Calculations on AlCs₃F₆ (space group No. 139) with DFT (r2SCAN) yield a volumetric mass density of 4.463 g/cc, an average nearest-neighbor distance of 2.160 Å, a cell parameter a of 6.322 Å, a c-axis lattice parameter of 10.05 Å and a mean Al-site bond distance (CN = 6) of 1.827 Å.
With DFT (r2SCAN), we obtain for Al₃Ag₂ (space group No. 139) a volumetric mass density of 5.869 g/cc, an average nearest-neighbor distance of 2.668 Å, a cell parameter a of 3.522 Å, a c-axis lattice parameter of 13.54 Å and a mean Ag-site bond distance (CN = 14) of 3.016 Å.
With DFT (r2SCAN), we obtain for PdB₂SiO₆ (space group No. 148) a volumetric mass density of 4.761 g/cc, an average nearest-neighbor distance of 1.505 Å, a cell parameter a of 4.578 Å, a c-axis lattice parameter of 14.53 Å and a mean Pd-site bond distance (CN = 6) of 2.261 Å.
Calculations on Ba2Cd2Sb2O (space group I4/mmm) with DFT (r2SCAN) yield a volumetric mass density of 6.178 g/cc, an average nearest-neighbor distance of 2.708 Å, a cell parameter a of 4.897 Å, a c-axis lattice parameter of 17.02 Å and a mean Cd-site bond distance (CN = 2) of 2.448 Å.
Calculations on Y12AlSn3 (space group P4/mmm) with DFT (r2SCAN) yield a volumetric mass density of 5.371 g/cc, an average nearest-neighbor distance of 3.395 Å, a cell parameter a of 4.821 Å, a c-axis lattice parameter of 19.29 Å and a mean Y-site bond distance (CN = 12) of 3.409 Å.
With DFT (r2SCAN), we obtain for Y₂Ca₆O (space group No. 225) a volumetric mass density of 2.383 g/cc, an average nearest-neighbor distance of 2.774 Å, a cell parameter a of 10.66 Å and a mean Y-site bond distance (CN = 12) of 3.772 Å.
Calculations on Na2ScCoO4 (space group P2/m) with DFT (r2SCAN) yield a volumetric mass density of 4.246 g/cc, an average nearest-neighbor distance of 2.095 Å, a cell parameter a of 5.159 Å, a lattice constant b of 3.036 Å, a c-axis lattice parameter of 5.629 Å and an angle β between the conventional lattice vectors a and c of 108.4 deg.
Calculations on CuRhZr₄ (space group No. 65) with DFT (r2SCAN) yield a volumetric mass density of 7.619 g/cc, an average nearest-neighbor distance of 2.847 Å, a cell parameter a of 4.644 Å, a lattice constant b of 10.77 Å, a c-axis lattice parameter of 4.632 Å and a mean Zr-site bond distance (CN = 13) of 3.098 Å.